{"formula": "orthorhombic HfKBr2Cl", "sg": "Cmcm", "xc": "DFT (r2SCAN)", "average distance d_avg from Br to the 2 nearest atoms [Å]": 2.782}
{"formula": "monoclinic CaH4O2Br2", "sg": "C2/m", "xc": "DFT (PBEsol)", "average distance d_avg from Br to the 2 nearest atoms [Å]": 2.286}